Calculated properties

- cubic Be$_{3}$NiP$_{2}$ (Pn-3m, cubic): r²SCAN formation energy -0.21 eV/atom
- cubic Lu$_{3}$O$_{4}$ (Fd-3m, cubic): r²SCAN magnetic moment 0.00 μB/atom
- tetragonal Fe$_{2}$Pt (I4/mmm, tetragonal): r²SCAN largest atomic moment 3.06 μB, magnetisation 1.89 T, size of the spin polarisation at Fermi level 73 %, lead of parallel spins over the best other order 14 meV per magnetic atom
- Ti3OsIr (C2/m): r²SCAN density 11.68 g/cm³, energy above competing phases 24 meV/atom, cohesive energy 6.63 eV/atom, states at Fermi level 0.49 per eV per atom
- orthorhombic SbSe$_{4}$Y (Pmn2$_{1}$, orthorhombic): HSE06+D3 computed least direct gap 1.55 eV, density 5.72 g/cm³
- monoclinic ordered Sc$_{0.8}$In$_{0.2}$N (C2/m, monoclinic): r²SCAN volume 11.6 Å³/atom
- triclinic BiNbO$_{6}$Re (P-1, triclinic): HSE06 computed least direct gap 2.15 eV, density 8.50 g/cm³, energy above competing phases 47 meV/atom
- Ba4Zn3Fe2Si3O16 (P21): r²SCAN shear modulus 35 GPa, Young's modulus 92 GPa
- Mg6CoFe17O31N (P1): r²SCAN bulk modulus 178 GPa
- MgRuO4 (I41md): r²SCAN (remark: the magnetic order is undecided) magnetic moment 0.33 μB/atom
- hexagonal HgNaP (P6$_{3}$/mmc, hexagonal), (11-23)-oriented surface: r²SCAN surface energy 0.42 J/m2
- tetragonal CCrMnTi (P4/mmm, tetragonal): r²SCAN bulk modulus 132 GPa